Computed values

DFT-PBE gives zinc-blende AlAs (F-43m, no. 216) (-1% biaxial strain parallel to (111)) a total energy per atom referenced to zero strain of 2.272 meV/atom and a mean in-plane stress (negative in compression) of -1.566 GPa.

SevenNet-0 (machine-learned potential) predicts that NaAg2Br2I (P3m1, no. 156) (+1% biaxial strain parallel to (11-20)) has a total energy per atom referenced to zero strain of -4.936 meV/atom and a mean in-plane stress (negative in compression) of -0.410 GPa.